PBE+D3(BJ) predicts that a two-dimensional structure of SbOBr [P4/nmm] (N = 2 layers) has a mean distance to the nearest neighbour of 2.546 Å, a height between the outermost atoms of 13.86 Å and a mean spacing of the layers of 8.249 Å.